r²SCAN-D4/SMD//B3LYP-D4 with 12 explicit outer waters gives the reaction [B(C<sub>2</sub>H<sub>3</sub>O<sub>2</sub>)(OH)<sub>2</sub>] + C<sub>2</sub>H<sub>4</sub>O<sub>2</sub> ⇌ [B(C<sub>2</sub>H<sub>3</sub>O<sub>2</sub>)<sub>2</sub>(OH)(H<sub>2</sub>O)] in aqueous solution (ligand, in any protonation state: acetate) (remark: not checked against measurements, and ωB97M-V/SMD's mean absolute error on binding constants is 2.5 log units) a log K at 25 °C of 0.4.
r²SCAN-D4/SMD//B3LYP-D4 with 12 explicit outer waters gives the aqueous equilibrium [Hf(OH)4(H2O)2] + H3P2O7⁻ + H⁺ ⇌ [Hf(H2P2O7)(OH)2(H2O)4] (ligand, in any protonation state: pyrophosphate) (remark: not checked against measurements, and ωB97M-V/SMD's mean absolute error on binding constants is 2.5 log units; a species often fell apart among outer waters) a log K at 25 °C of 9.7.
ωB97M-V/C-PCM//B3LYP-D4 with no outer waters gives the aqueous equilibrium [Sb(H2PO4)(OH)2(H2O)2] + H3PO4 ⇌ [Sb(H2PO4)2(OH)(H2O)] + 2 H2O (ligand, in any protonation state: phosphate) (remark: not checked against measurements, and ωB97M-V/SMD's mean absolute error on binding constants is 9.3 log units) a log K at 25 °C of 1.7.
LC-ωPBE-D3(BJ)/SMD//B3LYP-D4 with no outer waters predicts that the aqueous equilibrium [WO(OH)3(H2O)2] + C3H4O4 ⇌ [WO(C3H2O4)(OH)(H2O)2] + 2 H2O (ligand, in any protonation state: malonate) (remark: not checked against measurements, and ωB97M-V/SMD's mean absolute error on binding constants is 9.3 log units) has a log K at 25 °C of 7.3.
ωB97M-V/C-PCM//B3LYP-D4 with no outer waters gives the displacement of 2 H<sub>2</sub>O from [Hf(OH)<sub>2</sub>(H<sub>2</sub>O)<sub>6</sub>]²⁺(aq) by C<sub>9</sub>H<sub>7</sub>NO(aq) to form [Hf(C<sub>9</sub>H<sub>6</sub>NO)(OH)(H<sub>2</sub>O)<sub>5</sub>]²⁺(aq) (ligand, in any protonation state: 8-hydroxyquinolinate) (remark: not checked against measurements, and ωB97M-V/SMD's mean absolute error on binding constants is 9.3 log units) a log K at 25 °C of 8.9.
LC-ωPBE-D3(BJ)/SMD//B3LYP-D4 with no outer waters predicts that the aqueous equilibrium [Hf(OH)4(H2O)2] + C3H7NO3 ⇌ [Hf(C3H6NO3)(OH)3(H2O)] + 2 H2O (ligand, in any protonation state: L-serinate) (remark: not checked against measurements, and ωB97M-V/SMD's mean absolute error on binding constants is 9.3 log units) has a log K at 25 °C of 4.4.
ωB97M-V/SMD//B3LYP-D4 with 12 explicit outer waters plus a DLPNO-CCSD(T) correction found without them predicts that the reaction [Ge(OH)<sub>4</sub>] + C<sub>6</sub>H<sub>6</sub>O ⇌ [Ge(C<sub>6</sub>H<sub>5</sub>O)(OH)<sub>3</sub>(H<sub>2</sub>O)] in aqueous solution (ligand, in any protonation state: phenolate) (remark: not checked against measurements, and ωB97M-V/SMD's mean absolute error on binding constants is 2.5 log units) has a log K at 25 °C of -3.9.
ωB97M-V/C-PCM//B3LYP-D4 with no outer waters predicts that the formation of [WO<sub>2</sub>(C<sub>6</sub>H<sub>5</sub>O<sub>3</sub>)(OH)<sub>2</sub>]⁻ from [WO<sub>3</sub>(OH)]⁻ and C<sub>6</sub>H<sub>6</sub>O<sub>3</sub> in water (ligand, in any protonation state: maltolate) (remark: not checked against measurements, and ωB97M-V/SMD's mean absolute error on binding constants is 9.3 log units) has a log K at 25 °C of 5.2.
PBE0-D3(BJ)/SMD//B3LYP-D4 with no outer waters gives the aqueous equilibrium [B(OH)<sub>4</sub>]⁻ + C<sub>6</sub>H<sub>8</sub>O<sub>7</sub> ⇌ [B(C<sub>6</sub>H<sub>5</sub>O<sub>7</sub>)(OH)]⁻ + 3 H<sub>2</sub>O (ligand, in any protonation state: citrate) (remark: not checked against measurements, and ωB97M-V/SMD's mean absolute error on binding constants is 9.3 log units) a log K at 25 °C of 16.4.
ωB97M-V/C-PCM//B3LYP-D4 with no outer waters predicts that the reaction [TeO(OH)<sub>2</sub>(H<sub>2</sub>O)] + C<sub>2</sub>H<sub>4</sub>O<sub>2</sub> ⇌ [Te(C<sub>2</sub>H<sub>3</sub>O<sub>2</sub>)(OH)<sub>3</sub>(H<sub>2</sub>O)] in aqueous solution (ligand, in any protonation state: acetate) (remark: not checked against measurements, and ωB97M-V/SMD's mean absolute error on binding constants is 9.3 log units) has a log K at 25 °C of 2.5.
ωB97M-V/C-PCM//B3LYP-D4 with no outer waters gives the reaction [Hf(C<sub>6</sub>H<sub>4</sub>O<sub>2</sub>)(OH)<sub>4</sub>]²⁻ + C<sub>6</sub>H<sub>6</sub>O<sub>2</sub> ⇌ [Hf(C<sub>6</sub>H<sub>4</sub>O<sub>2</sub>)<sub>2</sub>(OH)<sub>2</sub>]²⁻ + 2 H<sub>2</sub>O in aqueous solution (ligand, in any protonation state: catecholate) (remark: not checked against measurements, and ωB97M-V/SMD's mean absolute error on binding constants is 9.3 log units) a log K at 25 °C of 10.5.
r²SCAN-D4/SMD//B3LYP-D4 with no outer waters predicts that RuO(OH)<sub>4</sub> + C<sub>6</sub>H<sub>8</sub>O<sub>7</sub> = RuO<sub>2</sub>(C<sub>6</sub>H<sub>6</sub>O<sub>7</sub>)(H<sub>2</sub>O) + 2 H<sub>2</sub>O (aqueous) (ligand, in any protonation state: citrate) (remark: not checked against measurements, and ωB97M-V/SMD's mean absolute error on binding constants is 9.3 log units) has a log K at 25 °C of 1.3.
r²SCAN-D4/SMD//B3LYP-D4 with 12 explicit outer waters gives the aqueous equilibrium [Mo(OH)4(H2O)2] + C2H4O2 ⇌ [Mo(C2H3O2)(OH)3(H2O)2] + H2O (ligand, in any protonation state: acetate) (remark: not checked against measurements, and ωB97M-V/SMD's mean absolute error on binding constants is 2.5 log units) a log K at 25 °C of 1.7.
PBE0-D3(BJ)/SMD//B3LYP-D4 with 12 explicit outer waters gives the aqueous equilibrium [Hf(OH)4(H2O)2] + C8H6O4 ⇌ [Hf(C8H4O4)(OH)2(H2O)3] + H2O (ligand, in any protonation state: phthalate) (remark: not checked against measurements, and ωB97M-V/SMD's mean absolute error on binding constants is 2.5 log units) a log K at 25 °C of 4.8.
ωB97M-V/SMD//B3LYP-D4 with no outer waters gives the aqueous equilibrium [CrO2(OH)2] + C6H8O7 ⇌ [CrO2(C6H7O7)(OH)] + H2O (ligand, in any protonation state: citrate) (remark: not checked against measurements, and ωB97M-V/SMD's mean absolute error on binding constants is 9.3 log units) a log K at 25 °C of -3.5 and a standard reaction free energy ΔG° at 25 °C of 20.1 kJ/mol.
ωB97M-V/SMD//B3LYP-D4 with 12 explicit outer waters plus a DLPNO-CCSD(T) correction found without them gives the aqueous equilibrium [WO3(OH)]⁻ + C2H6O2 ⇌ [WO2(C2H4O2)(OH)(H2O)]⁻ (ligand, in any protonation state: ethylene glycol) (remark: not checked against measurements, and ωB97M-V/SMD's mean absolute error on binding constants is 2.5 log units) a log K at 25 °C of 2.9.
r²SCAN-D4/SMD//B3LYP-D4 with no outer waters gives the reaction [Ge(C<sub>3</sub>H<sub>2</sub>O<sub>4</sub>)(OH)<sub>4</sub>]²⁻ + C<sub>3</sub>H<sub>4</sub>O<sub>4</sub> ⇌ [Ge(C<sub>3</sub>H<sub>2</sub>O<sub>4</sub>)<sub>2</sub>(OH)<sub>2</sub>]²⁻ + 2 H<sub>2</sub>O in aqueous solution (ligand, in any protonation state: malonate) (remark: not checked against measurements, and ωB97M-V/SMD's mean absolute error on binding constants is 9.3 log units) a log K at 25 °C of 9.7.
PBE0-D3(BJ)/SMD//B3LYP-D4 with no outer waters gives the reaction of [Ru(OH)<sub>4</sub>(H<sub>2</sub>O)<sub>2</sub>] with C<sub>2</sub>H<sub>4</sub>O<sub>2</sub> in water to give [Ru(C<sub>2</sub>H<sub>3</sub>O<sub>2</sub>)(OH)<sub>3</sub>(H<sub>2</sub>O)<sub>2</sub>] and H<sub>2</sub>O (ligand, in any protonation state: acetate) (remark: not checked against measurements, and ωB97M-V/SMD's mean absolute error on binding constants is 9.3 log units) a log K at 25 °C of 5.1.
ωB97M-V/SMD//B3LYP-D4 with 12 explicit outer waters gives the reaction [WO<sub>2</sub>(C<sub>3</sub>H<sub>2</sub>O<sub>4</sub>)(OH)<sub>2</sub>]²⁻ + C<sub>3</sub>H<sub>4</sub>O<sub>4</sub> ⇌ [WO<sub>2</sub>(C<sub>3</sub>H<sub>2</sub>O<sub>4</sub>)<sub>2</sub>]²⁻ + 2 H<sub>2</sub>O in aqueous solution (ligand, in any protonation state: malonate) (remark: not checked against measurements, and ωB97M-V/SMD's mean absolute error on binding constants is 2.5 log units) a log K at 25 °C of 2.1 and a standard reaction free energy ΔG° at 25 °C of -12.1 kJ/mol.
PBE0-D3(BJ)/SMD//B3LYP-D4 with no outer waters predicts that the reaction of [Zr(OH)<sub>4</sub>(H<sub>2</sub>O)<sub>2</sub>] with C<sub>8</sub>H<sub>6</sub>O<sub>4</sub> in water to give [Zr(C<sub>8</sub>H<sub>4</sub>O<sub>4</sub>)(OH)<sub>2</sub>(H<sub>2</sub>O)<sub>3</sub>] and H<sub>2</sub>O (ligand, in any protonation state: phthalate) (remark: not checked against measurements, and ωB97M-V/SMD's mean absolute error on binding constants is 9.3 log units) has a log K at 25 °C of 7.5.
r²SCAN-D4/SMD//B3LYP-D4 with no outer waters predicts that the formation of [VO(C<sub>6</sub>H<sub>4</sub>O<sub>2</sub>)(OH)<sub>2</sub>(H<sub>2</sub>O)]⁻ from [VO<sub>2</sub>(OH)<sub>2</sub>]⁻ and C<sub>6</sub>H<sub>6</sub>O<sub>2</sub> in water (ligand, in any protonation state: catecholate) (remark: not checked against measurements, and ωB97M-V/SMD's mean absolute error on binding constants is 9.3 log units) has a log K at 25 °C of 0.0.
ωB97M-V/SMD//B3LYP-D4 with 12 explicit outer waters gives the reaction [TiO(OH)<sub>4</sub>]²⁻ + C<sub>3</sub>H<sub>6</sub>O<sub>3</sub> ⇌ [TiO(C<sub>3</sub>H<sub>4</sub>O<sub>3</sub>)(OH)<sub>2</sub>]²⁻ + 2 H<sub>2</sub>O in aqueous solution (ligand, in any protonation state: L-lactate) (remark: not checked against measurements, and ωB97M-V/SMD's mean absolute error on binding constants is 2.5 log units) a log K at 25 °C of 11.1 and a standard reaction free energy ΔG° at 25 °C of -63.2 kJ/mol.
r²SCAN-D4/SMD//B3LYP-D4 with no outer waters predicts that the reaction of [ReO<sub>3</sub>(OH)(H<sub>2</sub>O)] with C<sub>4</sub>H<sub>6</sub>O<sub>6</sub> in water to give [ReO<sub>3</sub>(C<sub>4</sub>H<sub>5</sub>O<sub>6</sub>)(H<sub>2</sub>O)] and H<sub>2</sub>O (ligand, in any protonation state: L-tartrate) (remark: not checked against measurements, and ωB97M-V/SMD's mean absolute error on binding constants is 9.3 log units) has a log K at 25 °C of -1.1.